| formula | symmetry | case | theory | remark | result | observed |
|---|---|---|---|---|---|---|
| CdInBr3 | Pnma | - | r²SCAN+rVV10 | - | shear modulus μ 10.4 GPa; Young's modulus 27.0 GPa; Poisson's ratio 0.29; calculated density 5.27 g/cm³; bulk modulus 21.0 GPa; universal elastic anisotropy (A_U) 0.64 | - |
| LiRh2Ga | Fm-3m | - | DFT (r2SCAN) | - | interband ε_2 at 3 eV 12; interband ε_2 at 5 eV 5.9 | - |
| CaFeSnF6 | P42nm | - | r²SCAN+U | - | V/N 15.7 Å³/atom | - |
| TbIr2B2 | Fddd | - | DFT (r2SCAN) | metallic, and in good metals electrons carry most of the heat | bulk/shear modulus ratio 4.11; P-wave velocity V_P 4.66 km s⁻¹; transverse sound velocity 2.00 km s⁻¹; average sound velocity 2.26 km s⁻¹; θ_Debye 275 K; κ_min 0.81 W/(m·K) | - |
| Ca3C3Se | P3m1 | - | r²SCAN shifted to the HSE06 gap | - | calculated absorption onset relative to the band gap 0.24 eV; direct absorption onset at α = 10 μm⁻¹ 2.71 eV; direct contribution to the absorption coefficient at 589 nm 0.00 per μm; ideal PCE at 0.5 μm absorber thickness (direct transitions only) 14.2 % | - |
| UPd2Ge2 | I4/mmm | - | DFT (r2SCAN) | - | minimum Ge–Ge interatomic distance 2.44 Å; Pd–Ge nearest-neighbor distance 2.52 Å; U–Ge nearest-neighbor distance 3.22 Å | - |
| Sc3Ni2RuGa3 | P-62m | 99Ru Mössbauer spectrum | DFT (r2SCAN) | - | isomer shift at Ru nuclei with respect to a metallic Ru absorber -0.34 mm/s; e²qQ for Ru 0.56 mm/s; main component V_zz of the EFG tensor at Ru 7.23 ×10²¹ V/m²; Ru quadrupolar asymmetry parameter η_Q 0.00 | - |
| Sc6Zn23Ge | Fm-3m | - | DFT (r2SCAN) | - | interband ε_2 at 0.5 eV 103; interband ε_2 at 0.75 eV 74; interband ε_2 at 1 eV 49; interband ε_2 at 1.25 eV 32; interband ε_2 at 1.5 eV 23; interband ε_2 at 2 eV 22 | - |
| Y3Rh2Au | P4/mmm | - | DFT (r2SCAN) | - | ΔH_f -0.88 eV/atom | - |
| La3Pt5Si | Imma | - | DFT (r2SCAN) | - | interband ε_2 at 0.5 eV 62; interband ε_2 at 0.75 eV 42; interband ε_2 at 1 eV 36; interband ε_2 at 1.25 eV 28; interband ε_2 at 1.5 eV 23; interband ε_2 at 2 eV 19 | - |
| TlAgMnCl5 | P-1 | - | r²SCAN+U+rVV10 | - | average Bader volume per Tl atom 31.2 Å^3; average Bader volume per Ag atom 17.2 Å^3; average Bader volume per Mn atom 10.7 Å^3; average Bader volume per Cl atom 27.4 Å^3 | - |
| Rh3Al4 | R-3m | - | DFT (r2SCAN) | - | perceptual lightness L* 79; a* (CIELAB colour) -1; colour coordinate b* 3; C*_ab 4 | - |
| YAm2O6 | Immm | - | DFT (r2SCAN) | - | density of states at the Fermi level 0.44 per eV per atom | - |
| C9H8O4S | P-1 | - | r²SCAN+rVV10 | - | shear modulus μ 6.4 GPa; Young's modulus 16.8 GPa; Poisson's ratio 0.32; calculated density 1.62 g/cm³; bulk modulus 14.5 GPa; universal elastic anisotropy (A_U) 8.3 | - |
| C14H16CdN10O8 | P-1 | - | r²SCAN+rVV10 | - | average Bader charge of Cd 1.35 e; average Bader charge of C 0.56 e; average Bader charge of O -1.26 e; average Bader charge of N -0.62 e; average Bader charge of H 0.45 e | - |
| NiInBi | F-43m | - | DFT (r2SCAN) | - | incompressibility 82 GPa | - |
| PrNiIn4 | Cmcm | - | DFT (r2SCAN) | - | Pr 5d contribution to N(E_F) in states per eV per Pr atom 0.58; Ni 3d contribution to N(E_F) in states per eV per Ni atom 0.39; In 5s contribution to N(E_F) in states per eV per In atom 0.057; In 5p contribution to N(E_F) in states per eV per In atom 0.23 | - |
| 8H-SiC | - | - | DFT (r2SCAN) | - | 3p-projected electron count per Si site in the occupied bands 2.0; 2p-projected electron count per C site in the occupied bands 3.8; normalized first moment of the occupied C 2p projected density of states about the VBM -3.65 eV | - |
| V2CSb | P63/mmc | - | DFT (r2SCAN) | - | worst-axis resistivity scaling figure of merit ρ_0 × λ 21.9 ×10⁻¹⁶ Ω m² | - |
| beta-K2SO4-type Cs2ZnCl4 | - | - | r²SCAN+rVV10 | - | ΔH_f -2.04 eV/atom | formation enthalpy -1340.5 kJ/mol, or -1.9847 eV/atom (298.2 K, solution calorimetry) |
| TaIrGa | P-62m | - | DFT (r2SCAN) | - | real part ε_1 of the complex permittivity for 633 nm light 21; imaginary part of the relative permittivity at 633 nm 21 | - |
| TaMnRu2 | Fm-3m | - | DFT (r2SCAN) | - | unsigned on-site spin magnetic moment (Mn, w/ SOC) 3.82 μ_B; unsigned on-site spin magnetic moment (Ru, w/ SOC) 0.25 μ_B | - |
| Rb2IrCl2F4 | C2/m | - | DFT (r2SCAN) | - | VB1–VB2 splitting in the spin channel of the VBM 0.02 eV | - |
| CeRh2P2 | P4/nmm | - | DFT (r2SCAN) | - | ħω_p 2.13 eV; root mean square (RMS) electron velocity on the Fermi surface 2.22 ×10⁵ m/s; resistivity–mean free path product (ρλ) 27.6 ×10⁻¹⁶ Ω m²; minimum plasma energy ħω_p 2.06 eV; maximum plasma frequency 2.26 eV; resistivity–mean free path product along the best axis 24.4 ×10⁻¹⁶ Ω m² | - |
| Ba3BiSb | P21/c | - | r²SCAN+rVV10 shifted to the HSE06 gap | - | long-wavelength refractive index 3.12; optical dielectric constant 9.75; index of refraction at 589 nm 3.32; long-wavelength birefringence 0.085; birefringence value (Δn) at λ = 589 nm 0.343; direct absorption onset at α = 1 μm⁻¹ 1.14 eV | - |
| C10H8Br4Cu2S8 | P21/c | - | r²SCAN+rVV10 | - | incompressibility 16 GPa | - |
| Hf2ZrAs | Cmcm | - | DFT (r2SCAN) | - | interband ε_2 averaged over 800–2500 nm 25 | - |
| Sc6NiPt5 | Cmmm | - | DFT (r2SCAN) | - | incompressibility 142 GPa | - |
| Ag4Au3In | Immm | - | DFT (r2SCAN) | - | perceptual lightness L* 91; a* (CIELAB colour) 0.00; colour coordinate b* 14; C*_ab 14 | - |
| BaSrSiSe4 | P21/m | - | r²SCAN+rVV10 | - | electron band mass 0.92 m₀ | - |
| BaPt2Sn2 | C2/m | - | DFT (r2SCAN) | - | perceptual lightness L* 75; a* (CIELAB colour) 5; colour coordinate b* 12; C*_ab 13 | - |
| CrCl2F | Immm | - | r²SCAN+U+rVV10 | - | effective mass of electrons along the crystallographic a axis 0.80 m₀; m_e*[001] 2.7 m₀; b-axis electron effective mass 25 m₀ | - |